First-principles data

N5Sc3W (R-3m)
functional: r2SCAN meta-GGA
formation enthalpy: -1.55 eV/atom

Cd3IrO6 (Ia-3)
functional: r2SCAN meta-GGA
bulk modulus: 141 GPa

Al8CuFe6Pd (P4/mmm)
functional: r2SCAN meta-GGA
V/N: 12.7 Å³/atom

Cs2EuO2 (P-1)
functional: r2SCAN meta-GGA
remark: the magnetic order is undecided
maximum local magnetic moment: 6.27 Bohr magnetons
magnetisation μ0M: 0.39 T
absolute value of the spin polarization at EF: 86 %
ferromagnetic stabilization energy relative to the lowest competing magnetic order: 2 meV per magnetic atom

AlN7O2Si5Sr (P1)
functional: r2SCAN+rVV10
magnetic moment per atom: 0.00 μ_B/atom

Ga3N2 (P3m1)
functional: r2SCAN meta-GGA
V/N: 12.9 Å³/atom

RbNdTa2O6 (P1)
functional: r2SCAN meta-GGA
V/N: 14.9 Å³/atom

Ge2Te3 (C2/c)
functional: rev-vdW-DF2
magnetic moment per atom: 0.00 μ_B/atom

CaFeIn (Cmmm)
functional: r2SCAN meta-GGA
remark: the magnetic order is undecided
maximum local magnetic moment: 2.87 Bohr magnetons
magnetisation μ0M: 0.45 T
absolute value of the spin polarization at EF: 28 %
ferromagnetic stabilization energy relative to the lowest competing magnetic order: 0.0 meV per magnetic atom

HfSiY2 (I4/mcm)
functional: r2SCAN meta-GGA
calculated density: 6.02 g/cm^3
signed distance to the hull of all other phases (positive above): 166 meV atom⁻¹
cohesive energy (E_coh): 5.21 eV/atom
N(EF): 0.40 per eV per atom

PbSnSe3 (Pnma)
functional: r2SCAN+rVV10
bulk modulus: 32 GPa

B2Ba4LiO10Os (I-42m)
functional: r2SCAN meta-GGA
magnetic moment per atom: 0.00 μ_B/atom

IrB (I41md)
functional: r2SCAN meta-GGA
V/N: 10.6 Å³/atom

Au3Fe3MoSnZn (P4/nmm)
functional: r2SCAN meta-GGA
remark: the magnetic order is undecided
maximum local magnetic moment: 2.83 Bohr magnetons
magnetisation μ0M: 0.00 T
absolute value of the spin polarization at EF: 0.00 %
ferromagnetic stabilization energy relative to the lowest competing magnetic order: -2 meV per magnetic atom

Ni4P2Sc (P42/mnm)
functional: r2SCAN meta-GGA
calculated density: 6.75 g/cm^3
signed distance to the hull of all other phases (positive above): -34 meV atom⁻¹
cohesive energy (E_coh): 5.05 eV/atom
N(EF): 0.67 per eV per atom

Al3Fe3Mn2 (Immm)
functional: r2SCAN meta-GGA
formation enthalpy: -0.19 eV/atom

Cu2MnO6Ti (P1)
functional: r2SCAN+U
calculated density: 5.42 g/cm^3
signed distance to the hull of all other phases (positive above): 107 meV atom⁻¹

BiTa2V (P4/nmm)
functional: r2SCAN+rVV10
magnetic moment per atom: 0.00 μ_B/atom

IrMn3Si(221) surface (P213)
functional: r2SCAN meta-GGA
specific surface energy: 1.84 J/m^2

Mn3CrO6 (Ia-3), transition: either
functional: HSE06 fit to orders
Curie-Weiss temperature from HSE06 energy mapping: 23 K

ReB2-type RuB2 (P63/mmc)
functional: r2SCAN meta-GGA
calculated density: 7.66 g/cm^3
cohesive energy (E_coh): 6.52 eV/atom
N(EF): 0.345 per eV per atom
experimental value: RuB2 (Pmmn): density = 7.567 g/cm³ (X-ray)

F6KNaTi (Pna21)
functional: r2SCAN+rVV10
calculated density: 2.83 g/cm^3
signed distance to the hull of all other phases (positive above): 6 meV atom⁻¹
cohesive energy (E_coh): 4.89 eV/atom

Au2CmBr5 (P-1)
functional: r2SCAN+rVV10
formation enthalpy: -0.99 eV/atom

ThSi2-type YSi2 (I41/amd)
functional: r2SCAN meta-GGA
formation enthalpy: -0.57 eV/atom